Computed values

compound; space group; theory; resistivity times mean free path along worst axis [×10⁻¹⁶ Ω m²]; spin polarisation of current [%]
Ac₂Ni₂Se; R-3m; r2SCAN+rVV10; 24.8; -1
Ni₆RhCu; Fmmm; r2SCAN; 9.34; 50